Simulation summary

compound, symmetry, system, method, remark, result, observed
NbWMo2, P2/m, biaxially strained by -1% in the (001) plane, revTPSS, -, atomic volume 15.9 A^3/atom, -
1T-TiSe2, P-3m1, at p = 4.5 GPa, GFN1-xTB (tight binding), doubtful: it relaxed to a cell whose proportions differ from the given one's by over 8%, average DOS within approximately ±0.2 eV of the Fermi level 0.724 states/eV per atom; Fermi-surface average of vF 1.049 10⁵ m/s, -
VMoS5, I4mm, -, DFT-PBE, -, atomic volume 30.5 A^3/atom, -
Ni2AuSn, Fm-3m, -, DFT (LDA), without LO-TO splitting, top zone-centre optical mode 204 cm⁻¹, -
VSi3C4, P3m1, -, MACE-MPA-0 (machine-learned potential), -, atomic volume 10.9 A^3/atom, -
Ba2FeNbO6, P4/mmm, uniaxial [001] strain of +1.2%, DFT-PBEsol, not the ground state, magnetic moment per atom 0.39 μ_B/atom, -
AgScF4, R-3m, -, DFT-PBE, -, G_VRH 25.25 GPa; VRH Young's modulus 68.75 GPa; C11 121.1 GPa; C12 81.03 GPa; C13 59.67 GPa, -
KMoS2, P-1, -, SevenNet-l3i5 (machine-learned potential), doubtful, incompressibility 79 GPa, -
EuPtIn, Pnma, -, PBE+U, -, formation energy -0.80 eV/atom, -
CsAuSe, Cmcm, +2.25% biaxial strain in the (001) plane, DFT-PBEsol, -, harmonic mean of the directional hole effective masses 0.796 mₑ; E_strain 2.560 meV per atom; mean biaxial stress (tension positive) 0.504 GPa, -
PbSrTi2O6, P4mm, lattice fixed to that of BaSrTi2O6, DFT-PBEsol, -, lowest zone-center optical phonon frequency (negative if imaginary) -104.1 cm⁻¹; ε∞ (isotropic average) 6.905; static refractive index n(0) averaged over directions 2.628; double refraction (ne − no) -0.129, "Pb0.5Sr0.5TiO3 (alloy): refractive index 2.27 (film, at 532 nm)"
beta-brass (CuZn), Pm-3m, -, DFT-PBEsol, -, average DOS within approximately ±0.2 eV of the Fermi level 0.243 states/eV per atom; Fermi-surface average of vF 13.50 10⁵ m/s, -
BaAuAs, P6_3/mmc, -, DFT-PBEsol, -, formation energy -0.93 eV/atom, -
ThGeSe, I4/mmm, +2.4% uniaxial strain along [100], DFT-PBEsol, -, atomic volume 23.6 A^3/atom, -
VTaSe4, P-6m2, biaxially strained by -1.6% in the (0001) plane, PBE+D3(BJ), -, strain perpendicular to the (0001) plane 0.812 %, -
ordered Ga0.75Al0.25N, P3m1, -, DFT (r2SCAN), -, ρ_calc 5.426 g/cm³; mean distance to the closest neighbouring atom 1.925 Å; lattice constant a 3.167 Å; unit-cell parameter c 10.29 Å; average distance from the N site to its 4 nearest neighbors 1.937 Å, -
LaMnAu2, P4/mmm, biaxially strained by +2% in the (001) plane, DFT-PBE, -, average DOS within approximately ±0.2 eV of the Fermi level 0.711 states/eV per atom; Fermi-surface average of vF 4.103 10⁵ m/s; spin polarization near EF -33.39 %; largest atomic spin magnetic moment 3.965 Bohr magnetons, -
brucite-type H2NiO2, -, at p = 2 GPa, r²SCAN+rVV10, -, lattice constant a 3.099 Å; unit-cell parameter c 4.353 Å; ρ_calc 4.251 g/cm³; mean distance to the closest neighbouring atom 1.185 Å; shortest Ni–neighbor distance in the first coordination shell 2.053 Å; maximum first-shell bond length around nickel 2.053 Å, "H2NiO2 (P-3m1) at ambient pressure: density 3.94 g/cm³ (X-ray); H2NiO2 (hexagonal, P-3m1) at ambient pressure: a = 3.12 Å"
A15 Ta3Ge, Pm-3n, -, DFT-PBE, -, ρ_calc 14.73 g/cm³; mean distance to the closest neighbouring atom 2.665 Å; lattice constant a 5.177 Å; average distance from the Ta site to its 14 nearest neighbors 3.008 Å, "Ta3Ge (Fe3P type, I-4): density 14.83 g/cm³ (X-ray density, X-ray powder diffraction)"
PdMoTe4, P-3m1, -, DFT (r2SCAN), doubtful: it includes the strain energy of another functional's geometry, formation energy -0.14 eV/atom, -
rutile SnO2, P4_2/mnm, biaxially strained by -1% in the (001) plane, HSE06@PBE, -, theoretical band gap Eg 2.45 eV, "unstrained SnO2 (rutile, P42/mnm): band gap 3.5 eV"
W2Sn2S6TeSe, P3m1, -, TPSS, -, average DOS within approximately ±0.4 eV of the Fermi level 0.312 states/eV per atom, -
Pb3Sn2TiO9, Pm, -, DFT-PBEsol, -, CBM effective mass 0.44 mₑ, -
wurtzite GaN, P63mc, on the lattice of AlN, DFT-PBE, -, mean distance to the closest neighbouring atom 1.904 Å; average distance from the Ga site to its 4 nearest neighbors 1.905 Å, -